Calculated properties

With HISS, we obtain for the (11-20) face of Hf<sub>2</sub>ZrNbN<sub>4</sub> (space group P-6m2, hexagonal) (7.7 Å thick film) (remark: doubtful: it includes the strain energy of another functional's geometry) a surface energy of 2.51 J/m2.

Calculations on the (110) face of CoPtNi<sub>2</sub>Al<sub>4</sub> (space group P4mm, tetragonal) (10.2 Å thick film) with HSE (remark: doubtful: it includes the strain energy of another functional's geometry) yield a surface energy of 1.57 J/m2.

With N12, we obtain for the (110) surface of Ti5Pd3 (space group P4/mmm) (4.1 Å film) (remark: doubtful: it includes the strain energy of another functional's geometry) a surface energy of 1.99 J/m2.

With WC, we obtain for the (110) face of ZrCu<sub>2</sub>Zn (space group Fm-3m, cubic) (8.7 Å thick film) (remark: doubtful: it includes the strain energy of another functional's geometry) a surface energy of 2.18 J/m2.